{"compound": "slab model of the monoclinic ZrO2 (001) surface (P21/c, free-standing, 6 cation layers)", "system": "p(2×1), clean surfaces, 1 Be on Zr sites plus 1 O vacancy per 54 Å², dopants one cation layer below the surface", "method": "one-shot HSE06 on r²SCAN+rVV10 orbitals and geometries", "remark": "not checked against measurements", "Be solution energy with wurtzite BeO as the Be source and monoclinic ZrO2 as the sink [eV per Be]": 1.718}